When rhombohedral Ga2CoMn3V2 in R3m is calculated with r2SCAN meta-GGA, the net magnetic moment μ is 0.96 μ_B/atom. When Heusler Co2NbAl in Fm-3m is calculated with r2SCAN meta-GGA, the net magnetic moment μ is 0.50 μ_B/atom. As measured, it has a saturation moment per atom of 0.338 μB (L2_1). We ran r2SCAN meta-GGA on orthorhombic CrSc3C4 in Immm and found that its net magnetic moment μ is 0.00 μ_B/atom. When C49 hafnium disilicide is calculated with r2SCAN meta-GGA, the net magnetic moment μ is 0.00 μ_B/atom. We ran r2SCAN meta-GGA on rhombohedral MgY2O in R-3m and found that its net magnetic moment μ is 0.00 μ_B/atom. When hexagonal AuScSi in P-6m2 is calculated with r2SCAN meta-GGA, the net magnetic moment μ is 0.00 μ_B/atom. We ran r2SCAN meta-GGA on rhombohedral Be2BO3F in R32 and found that its net magnetic moment μ is 0.00 μ_B/atom. When AlB2-type thorium disilicide is calculated with r2SCAN meta-GGA, the net magnetic moment μ is 0.00 μ_B/atom. When NaCl-type thorium mononitride is calculated with r2SCAN meta-GGA, the net magnetic moment μ is 0.00 μ_B/atom. When tetragonal potassium tetrafluoroaurate in I4/mcm is calculated with r2SCAN meta-GGA, the net magnetic moment μ is 0.00 μ_B/atom. We ran r2SCAN meta-GGA on Sr4Ni3O9 in P321 (remark: the magnetic order is undecided) and found that its net magnetic moment μ is 0.04 μ_B/atom. When orthorhombic MnBa2Te3 in Pnma is calculated with r2SCAN meta-GGA, the net magnetic moment μ is 0.00 μ_B/atom. We ran r2SCAN meta-GGA on cubic AlFe10B3 in Fm-3m and found that its net magnetic moment μ is 1.67 μ_B/atom. We ran r2SCAN meta-GGA on rhombohedral Cr3Cu3Te8 in R-3m and found that its net magnetic moment μ is 0.00 μ_B/atom. When monoclinic Ni5Sb2 in C2/m is calculated with r2SCAN meta-GGA, the net magnetic moment μ is 0.00 μ_B/atom. We ran r2SCAN meta-GGA on tetragonal In2CdSiAs4 in I-42m and found that its net magnetic moment μ is 0.00 μ_B/atom.